{"compound": "ZrO2 + 3.12 at.% Y + 3.12 at.% V (cation basis), orthorhombic Pbca, antipolar", "system": "stress-free, one quasi-random Zr30YVO64 cell", "method": "r²SCAN+rVV10", "remark": "not checked against measurements", "computed electronic band gap (counting any defect levels) [eV]": 2.0}
{"compound": "monoclinic zirconium dioxide", "system": "Ge_Zr-Ge_Zr associate, charge -1, spin 1/2, about C1 symmetry, nucleus: O with 3 Zr at 2.13 to 2.18 Å, 2.54 Å from the atom with the most spin", "method": "HSE06", "remark": "this charge is never the stable one", "oxygen-17 hyperfine interaction tensor eigenvalue closest to zero [MHz]": -59.8, "¹⁷O A-tensor eigenvalue of intermediate magnitude [MHz]": -60.1, "¹⁷O principal hyperfine coupling constant (largest in magnitude) [MHz]": -98.3, "core spin-polarisation contribution to A_iso(¹⁷O) [MHz]": 9.88}
{"compound": "alpha-cristobalite SiO2 (101) surface carrying 4.9 × 10¹⁴ single silanols/cm²", "system": "band of the O-H stretch of OH bonded to Si (one mode per cell) at the reacting site before the step B-O-H* + Hf(NMe2)4 → B-O-Hf(NMe2)3* + HNMe2 (earlier: BCl3 binds at O-H and loses Cl as HCl, then H2O replaces the grafted group's Cl with OH, releasing HCl (twice)), 1.6 nm² cell", "method": "PBEsol", "remark": "such values missed their lab check in r2SCAN+rVV10", "band position (harmonic approximation) [cm-1]": 3655}
{"compound": "the reactant complex of the gas-phase ligand exchange WO2Cl2 + Ga(CH3)3 → WO2(CH3)Cl + Ga(CH3)2Cl", "system": "singlet", "method": "ωB97X-D3(BJ)", "W–Cl separation for the bond that undergoes scission in the reaction [Å]": 2.28, "Mayer bond order of the reaction's scissile W–Cl bond": 1.09, "Ga–C separation for the bond that undergoes scission in the reaction [Å]": 2.12, "Mayer bond order of the reaction's scissile Ga–C bond": 0.60, "distance between the W and C atoms that become bonded in the reaction [Å]": 2.53, "tungsten-carbon bond order from Mayer analysis for the bond that the reaction forms": 0.45}
{"compound": "GaAs (110) bearing one OH on every topmost Ga atom and one H on every topmost As atom", "system": "recoil ejection of AsH from the surface, kick along the outward normal to the group AsH as a whole, which has 3 As-Ga bonds to the surface and whose As lies 2.08 Å below the highest atom, 1.35 nm² cell at 0 K", "method": "PBEsol on r²SCAN geometries", "remark": "not checked against measurements", "energy cost of removing a neutral AsH group with both fragment and surface held rigid [eV]": 5.43}
{"compound": "elementary step Ru(CH3)F4* + H* → RuF4* + CH4* on Al/Ru-terminated RuAl(110)", "method": "harmonic transition-state theory on r²SCAN+rVV10//rev-vdW-DF2", "remark": "the same calculation in rev-vdW-DF2 missed its lab check on barriers; the energy of spin polarization is rev-vdW-DF2's; the barrier may be far too high, as the top wasn't joined to the reactant; no saddle, as the path falls straight to the products; the slab's lower magnetic state isn't used", "lg(k_rev/s⁻¹) at 300 °C, site-normalised, unit coverages": -1.0}
{"compound": "monoclinic hafnia", "space_group": "P21/c", "system": "V_O-Ti_Hf associate, on the O site with 3 Hf neighbours at a mean 2.08 Å, net spin 0 μB at charge +2 and 1 μB at charge +1", "method": "DD-r²SCAN", "ε(1+/2+) − E_v [eV]": 3.40, "E_c − ε(1+/2+) [eV]": 3.18}
{"compound": "hexagonal lanthana", "space_group": "P-3m1", "system": "Mn_La, charge +1, spin 3/2, about Cs symmetry, nucleus: La with 7 O at 2.32 to 2.71 Å, 3.36 Å from the atom with the most spin, mean of 3 alike", "method": "DD-PBE0 on HSE06 geometries", "remark": "this charge is never the stable one", "spin-up minus spin-down electron count in the atom's Voronoi cell [electrons]": 0.004}
{"compound": "•Ga≡N3 defect near the interface of SiO2 on polar-face Al0.25Ga0.75N", "system": "0.6 Å into the Al0.25Ga0.75N from interface 1, the metal face, (0001), of Al0.25Ga0.75N against SiO2, total charge 0, reaction: among the atoms of Ga-H + HF, a step that breaks Ga-H and F-H and forms Al-F and H-H", "method": "HSE06", "remark": "one path at one site in one model; an end point may not be fully relaxed; the path dips below its start; not checked against measurements", "IS energy vs. isolated neutral passivated site + HF(g) [eV]": -0.47}
{"compound": "wurtzite GaN", "space_group": "P63mc", "system": "F on N's site next to Mn on Ga's site, net spin 4 μB at charge +2 and 5 μB at charge +1", "method": "HSE06 + one-dimensional multiphonon theory", "remark": "from an extrapolated curve; other routes probably dominate; such values missed their lab check badly, and real capture can be far faster", "σ_n (direct multiphonon, 300 K, q = +2) [cm²]": 9e-22, "σ_n (direct multiphonon, 150 K, q = +2) [cm²]": 1.7e-22, "σ_n (direct multiphonon, 450 K, q = +2) [cm²]": 8e-21, "direct multiphonon electron capture coefficient at 300 K for the defect in charge state +2 [cm³/s]": 2.4e-14, "thermal activation energy of σ_n near 300 K, electron capture at q = +2 [eV]": 0.11}
{"compound": "Si(100)-(2×1), with one Cl on each dimer atom", "system": "one impact of a neutral 75 eV Ar atom, incident along the normal, aimed at a point 0.1 Å from the highest Si atom, on a line that passes 0.75 Å from Cl 1.9 Å above the top and 0.10 Å from Si at the top, slab at 0 K, depths below the host's highest atom, negative above it", "method": "r²SCAN molecular dynamics", "remark": "one trajectory, not a mean", "kinetic energy of the target slab 434 fs into the simulation [eV]": 15.17, "kinetic energy of the target slab 518 fs into the simulation [eV]": 13.18}
{"compound": "clean (1-102) face of Al2O3 in the alpha phase", "system": "surface Al atom (bonded to 5 O, and to S of the adsorbate; level with the adsorbate-free surface's top heavy atom) beside reacted H2S (split into SH (on Al) and H (on O)), coverage 0.82 per nm²", "method": "r²SCAN ΔSCF on r²SCAN+rVV10 geometries", "remark": "its lab check passed, but had no case like this; its calibration, in a metal, may not carry over; other products may be lower", "E_B(Al 2p3/2) (adsorbate-free surface E_vac = 0, calibrated to one experimental line) [eV]": 79.00}
{"compound": "an O vacancy near the interface of orthorhombic HfO2(100) on amorphous Al2O3", "system": "1.0 Å into the amorphous Al2O3 from interface 2, at a site bonded to 2 Al + 1 Hf", "method": "r2SCAN", "remark": "one site in one model; a lower structure may be missing; the same calculation in HSE06 missed its lab check", "U_eff (q = +1) [eV]": 0.46}
{"compound": "gas-phase loss of neutral pyridine from Mo(CO)5(py) on electron-impact ionization, giving Mo(CO)5⁺ and 2 outgoing electrons", "system": "py: pyridine", "method": "ωB97M-V//ωB97X-D3(BJ)", "remark": "not checked against measurements; far from the other functionals", "thermochemical threshold E_th(0 K) [eV]": 9.20}
{"compound": "SiCl4 adsorbed on Si-terminated PtSi(011) (axes b < a < c) precovered with 3.8 PF3 per nm²", "system": "1.58 nm² cell", "method": "optB88-vdW//rev-vdW-DF2", "remark": "the same calculation in rev-vdW-DF2 missed its lab check on clean surfaces; the layer has a lower arrangement that the search missed", "chemisorption or physisorption energy (negative if bound) [eV]": -0.53, "change in adsorption energy relative to the clean surface (positive = weaker binding) [eV]": -0.02}
{"compound": "amorphous phase of In-Ga-Zn-O with 2:1:3 cation stoichiometry", "system": "In atom (bonded to 6 O; to 5 O without the defect; 3.39 Å from the defect) at an O vacancy (charge +2; the missing O was bonded to 1 Ga and 2 Zn; nearest metals Zn at 2.0 Å, Ga at 2.4 Å, Zn at 2.7 Å, Zn at 2.8 Å and Ga at 3.3 Å)", "method": "HSE06 on r²SCAN geometries", "remark": "such values missed their lab check, which had only other elements; a learned potential made the glass; includes a lasting rearrangement of the glass", "¹¹⁵In nuclear quadrupole coupling constant (C_Q) [MHz]": -163}